{"compound": "Ba2LaNbO6", "space_group": "C2/m", "system": "(010) biaxial strain, ε = -1.5%", "method": "DFT-PBEsol", "strain energy Es [meV per atom]": 5.648, "mean biaxial stress (tension positive) [GPa]": -3.706}
{"compound": "Cs2YAgF6", "space_group": "Fm-3m", "system": "+4.5% biaxial strain in the (110) plane, other dimensions held", "method": "DFT-r2SCAN", "strain energy Es [meV per atom]": 20.68, "mean biaxial stress (tension positive) [GPa]": 3.302}
{"compound": "Cu4OS", "space_group": "P-43m", "system": "uniaxially strained by -1% along [111]", "method": "DFT-PBE", "strain energy Es [meV per atom]": 0.031}
{"compound": "breithauptite (NiSb)", "space_group": "P63/mmc", "system": "-1% uniaxial strain along [0001]", "method": "MACE-MPA-0 (machine-learned potential)", "strain energy Es [meV per atom]": 0.857, "uniaxial stress (tension positive) [GPa]": -1.567}
{"compound": "WSiC2", "space_group": "P63mc", "system": "-2% biaxial strain in the (0001) plane", "method": "MACE-MPA-0 (machine-learned potential)", "strain energy Es [meV per atom]": 10.31, "mean biaxial stress (tension positive) [GPa]": -7.634}
{"compound": "ferroelectric NaNO2", "system": "uniaxially strained by -0.8% along [010]", "method": "DFT-PBE", "strain energy Es [meV per atom]": 0.148, "uniaxial stress (tension positive) [GPa]": -0.415}
{"compound": "MgCd2S3", "space_group": "P63mc", "system": "(10-10) biaxial strain, ε = -2%", "method": "PET-MAD-S 1.6 (machine-learned potential)", "strain energy Es [meV per atom]": 4.511, "mean biaxial stress (tension positive) [GPa]": -1.488}
{"compound": "GaAlN2", "space_group": "P3m1", "system": "(10-10) biaxial strain, ε = -0.8%", "method": "DFT-PBE", "strain energy Es [meV per atom]": 1.726, "mean biaxial stress (tension positive) [GPa]": -3.102}
{"compound": "LiAuI4", "space_group": "P21/c", "system": "+1% biaxial strain in the (001) plane", "method": "PBE+D3(BJ)", "strain energy Es [meV per atom]": 0.593, "mean biaxial stress (tension positive) [GPa]": 0.316}
{"compound": "Sn4S3Se", "space_group": "Imm2", "system": "-3% uniaxial deformation along [100], cell otherwise fixed", "method": "rev-vdW-DF2", "strain energy Es [meV per atom]": 6.542, "uniaxial stress (tension positive) [GPa]": -2.796}
{"compound": "BeBr2", "space_group": "Ibam", "system": "-2.4% uniaxial strain along [001]", "method": "PET-OMat-S+D3(BJ) (machine-learned potential)", "strain energy Es [meV per atom]": 2.130, "uniaxial stress (tension positive) [GPa]": -1.089}
{"compound": "Fe3GeS4O", "space_group": "P-6m2", "system": "(0001) in-plane biaxial strain of +2.4%, no out-of-plane cell relaxation", "method": "MACE-MPA-0 (machine-learned potential)", "strain energy Es [meV per atom]": 9.727, "mean biaxial stress (tension positive) [GPa]": 3.170}